{"compound": "tetragonal Rb2PdAgF6", "space_group": "I4/mmm", "method": "DFT-PBEsol", "elastic modulus C33 [GPa]": 97.28, "elastic modulus C44 [GPa]": 13.84}
{"compound": "tetragonal BaCa2NSb", "space_group": "P4/mmm", "method": "DFT-PBEsol", "elastic modulus C33 [GPa]": 101.6, "elastic modulus C44 [GPa]": 30.35, "Poisson's ratio from the Hill-averaged bulk and shear moduli": 0.197}
{"compound": "rhombohedral KYF4", "space_group": "R-3m", "method": "DFT (LDA)", "elastic modulus C33 [GPa]": 86.83, "elastic modulus C44 [GPa]": 32.93, "Poisson's ratio from the Hill-averaged bulk and shear moduli": 0.282, "aggregate compressional wave velocity V_P [km s⁻¹]": 5.370, "speed of sound (shear waves, polycrystal) [km s⁻¹]": 2.959, "Debye temperature from elastic constants [K]": 400.5}
{"compound": "trigonal Cd3Hg3S2Se4", "space_group": "P3m1", "method": "DFT-PBEsol", "elastic modulus C33 [GPa]": 85.31, "elastic modulus C44 [GPa]": 12.44, "Poisson's ratio from the Hill-averaged bulk and shear moduli": 0.377}